[r2SCAN+rVV10] antiparallel bilayer of MoSi2N4 midway between AbBcBbA BaAcAaB and AbBcBbA CbBaBbC stacking, site letters run upward through the stack, cations lowercase and anions uppercase (remark: not checked against measurements): energy relative to AbBcBbA BaAcAaB stacking = 32.98 meV per unit cell, interlayer spacing between the facing atomic planes = 3.085 Å
[HSE06-D3(BJ) on r2SCAN+rVV10 geometries] antiparallel bilayer of WSi2N4 on MoSi2N4 midway between AbBcBbA BaAcAaB and AbBcBbA CbBaBbC stacking, registry given bottom first, anions in caps, strained to a shared lattice constant a (remark: not checked against measurements; sensitive to the layer spacing, which this method didn't relax): energy relative to AbBcBbA BaAcAaB stacking = 48.37 meV per unit cell